Calculated properties

formula, case, functional, result
intermediate of the gas-phase oxidative addition RhCp(CO) + CH4 → RhH(CH3)Cp(CO), "S = 0, new bonds formed and old bonds not yet broken", ωB97X-D3(BJ), d(C–H) for the bond broken by the reaction 1.14 Å; Mayer bond order of the C–H bond broken in the reaction 0.82; r_Rh–C (bond formed during the reaction) 2.47 Å; MBO of the Rh–C bond that forms in the reaction 0.25; r_Rh–H (bond formed during the reaction) 1.87 Å; MBO of the Rh–H bond that forms in the reaction 0.20
transition state of the gas-phase oxidative addition MoCp2 + CH4 → MoH(CH3)Cp2, reaction in the triplet state, ωB97X-D3(BJ), r_C–H (breaking bond) 1.42 Å; Mayer bond order of the breaking C–H bond 0.39; Mo-C distance (forming bond) 2.27 Å; MBO of the forming Mo–C bond 0.65; Mo-H distance (forming bond) 1.69 Å; MBO of the forming Mo–H bond 0.57
the product complex of the gas-phase reaction Si(OCH3)3(CH2CH2CH3) + Si(O)(OSiH3)3 → Si(OCH2)(OCH3)2(CH2CH2CH3) + Si(OH)(OSiH3)3, "doublet; second reactant: a molecular model of a non-bridging oxygen, which is an Si-O radical; surface modeled: silica", ωB97X-D3(BJ), d(C–H) for the bond broken by the reaction 2.14 Å; Mayer bond order of the C–H bond broken in the reaction 0.12; r_O–H (bond formed during the reaction) 0.97 Å; MBO of the O–H bond that forms in the reaction 0.89